hybrid DFT (HSE06) gives tetragonal ScYTe [P4/nmm] a max abs(m) in Sc atomic spheres of 0.47 Bohr magnetons.
DFT (r2SCAN) predicts that Ca3Au3Zn2 [Cmcm] has an unscreened plasma frequency of 3.87 eV, a square root of the mean-square Fermi velocity of 5.45 ×10⁵ m/s, a ρλ of 19.6 ×10⁻¹⁶ Ω m², a lowest plasma frequency ω_p of 2.97 eV, a maximum plasma frequency of 4.54 eV and a ρ × λ (best axis) of 14.5 ×10⁻¹⁶ Ω m².
DFT (r2SCAN) gives Ac2UO6 [Immm] a V/N of 15 Å³/atom.
DFT (r2SCAN) gives Rh9Ir2Pd [P4/mmm] a Bader partial charge averaged over Rh sites of 0.04 e, a Bader partial charge averaged over Ir sites of -0.15 e and a Bader partial charge averaged over Pd sites of -0.11 e.
DFT (r2SCAN) gives tetragonal InAuAg [P4/nmm] a Bader partial charge averaged over Ag sites of -0.12 e, a Bader partial charge averaged over Au sites of -0.54 e and a Bader partial charge averaged over In sites of 0.66 e.
r²SCAN+rVV10 gives orthorhombic SrBa2S3 [Immm] a CBM effective mass of 0.44 m0.
DFT (r2SCAN) predicts that Pd2Pt9Zn [P4/mmm] has a V/N of 15 Å³/atom.
r²SCAN shifted to the HSE06 gap predicts that trigonal Cd2PbTl3F9 [P-3m1] has a static index of refraction (electronic only) of 1.77, an ε_∞ of 3.12, a refractive index at a wavelength of 589 nm of 1.80, an optical anisotropy Δn in the long-wavelength limit of 0.006, a 589 nm birefringence of 0.005 and an Abbe coefficient of 30.